Computed values

We ran SevenNet-l3i5 (machine-learned potential) on HfZr3Mn4Rh4Ge4 (space group P-43m, cubic) and found that its maximum phonon frequency at Γ (simulation cell) is 233.4 cm-1 and its E_mix (ref. ZrMnRhGe and HfMnRhGe, both F-43m) is -1.250 meV per atom.
We ran PBEsol on Ti3Cu2Al4 (110) (space group C2/m, monoclinic) (11.2 Å film) and found that its E_vac − E_F is 4.04 eV.
When MoCr4 (110) (space group I4/m, tetragonal) (9.1 Å film) is calculated with PBEsol, the E_vac − E_F is 3.97 eV.
When Pd6CuAl2 (space group Fmmm, orthorhombic) is calculated with PET-MAD-S 1.6 (machine-learned potential) (remark: without LO-TO splitting), the top zone-centre optical mode is 314 cm-1.
When neutral Si_Cu in ScRhCuSi2 (space group I-4m2, tetragonal) (25-atom cell) is calculated with r²SCAN, the electronic DOS in a window of about ±0.4 eV centered on the Fermi energy is 0.468 states/eV per atom.
When Ba2Cu3BiO6 (space group P4/mmm, tetragonal) is calculated with HSE06, the electronic DOS in a window of about ±0.4 eV centered on the Fermi energy is 0.140 states/eV per atom.
We ran LDA on ordered Sn0.75Ge0.25O2 (010) (space group Immm, orthorhombic) (9.9 Å film) and found that its computed lowest direct band-gap energy E_dir is 0.476 eV.
When neutral Mn_i in Rb2Mn3S4 (space group C2/m, monoclinic) (36-atom cell) is calculated with r2SCANh (remark: not the ground state; doubtful), the computed max. energy gap near E_F is 0.706 eV.